DFT results

With LDA, we obtain for ordered Cd0.25Zn0.75S (space group P3m1, #156) a minimum optical phonon frequency ω_min at the Γ point (imaginary modes negative) of 38.85 cm^-1.
Calculations on Mo3Mn3IrPt (space group Pm, #6) (+3% biaxial strain in the (001) plane) with PET-OMat-S (machine-learned potential) yield a mean atomic volume of 14.3 Å3/atom.
Calculations on FeSeS (space group Pmn21) with PBE yield a mean atomic volume of 15.3 Å3/atom.
Calculations on GaAlP2 (space group P3m1) with PBE yield a Debye temperature Θ_D from the average sound velocity of 467.9 K.